{"formula": "lead sulfide (PbS2)", "sg": "No. 227", "xc": "r²SCAN", "density [g/cm³]": 5.68, "energy above competing phases [meV/atom]": 374, "cohesive energy [eV/atom]": 2.98}
{"formula": "zinc tantalum oxide (ZnTaO3)", "sg": "No. 2", "xc": "HSE", "computed band gap [eV]": 2.7}
{"formula": "(211) β-Hf surface", "xc": "r²SCAN", "work function [eV]": 3.7, "measured": "Hf (β, Im-3m): work function 3.53 eV"}
{"formula": "zinc manganese sulfide (Zn3MnS4)", "sg": "No. 156", "xc": "r2SCAN+rVV10", "shear modulus [GPa]": 29, "Young's modulus [GPa]": 77}
{"formula": "BaBiO4B", "sg": "No. 62", "xc": "HSE", "computed band gap [eV]": 5.0}
{"formula": "niobium selenide (Nb5Se4)", "sg": "No. 87", "xc": "r²SCAN", "spin polarisation of the current, negative for the minority spin [%]": 0.00, "lowest plasma frequency of any direction [eV]": 2.65, "highest plasma frequency of any direction [eV]": 3.62, "resistivity times mean free path [10⁻¹⁶ Ω m²]": 21.8, "resistivity times mean free path, along the best axis [10⁻¹⁶ Ω m²]": 15.1, "resistivity times mean free path, along the worst axis [10⁻¹⁶ Ω m²]": 28.0}
{"formula": "intermetallic Cu2HfGa", "sg": "No. 194", "xc": "r²SCAN", "bulk modulus [GPa]": 148}
{"formula": "(120) Magnéli phase V4O7 surface", "xc": "r²SCAN", "work function [eV]": 4.7}